r2SCAN + T-matrix run on 3C-SiC, gold substituting for carbon (Au_C), q = +3 (remark: not checked against measurements; the defect's scattering is probably a little low; a charged defect's resonance can depend on the cell's size) finished: lowest phonon scattering resonance frequency (sharp or broad) from phase-shift analysis = 2.4 THz